Calculated properties

crystal; case; theory; remark; quadrupole interaction constant C_Q of the ⁷¹Ga nucleus [MHz]; EFG asymmetry parameter η
low-density amorphous structure of InGaZnO₄ at 5.24 grams per cubic centimetre; Ga atom (bonded to 4 O at 1.81 to 1.90 Å) (the higher in coupling of 2 such), defect-free, quenched sample 4; DFT-r2SCAN; "such values missed their lab check; a learned potential made the glass; the sign means little, as η is near 1"; 18.3; 0.96